DFT results

a near-interface Ga dangling bond backed by three N, SiO2 on the polar faces of GaN (0.7 Å into the GaN from interface 1, the Ga face, (0001), of GaN against SiO2, total charge 0, reaction: among the atoms of Ga-F + H2O, a step that breaks Ga-F, Ga-O and Ga-O and forms Ga-O, Ga-O and Ga-F) was studied in HISS (remark: one path at one site in one model; a more direct path may be much lower; not checked against measurements), where its energy of the transition state relative to the neutral passivated site alone and H2O in the gas equals 0.18 eV.